First-principles data

* O abstraction from HCOOH* to give CHOH* and O* on Ru(10-15) bearing 1.8 PhEt per nm², 1.69 nm² cell, PhEt: ethylbenzene: harmonic transition-state theory on optB88-vdW//rev-vdW-DF2 (remark: the same calculation in rev-vdW-DF2 missed its lab check on clean surfaces' barriers) log10 of the backward rate constant in site⁻¹ s⁻¹ at 300 °C and unit coverages -0.2
* the reaction MoCp(CO)(NO)* → MoCp(CO)* + NO* on Mo(111): harmonic transition-state theory on rev-vdW-DF2 (remark: this method missed its lab check on barriers; an adsorbate's ring lies on the surface, and has nearly left its metal; the saddle has no imaginary mode on a rigid slab) log10 of the backward rate constant in site⁻¹ s⁻¹ at 300 °C and unit coverages 10.2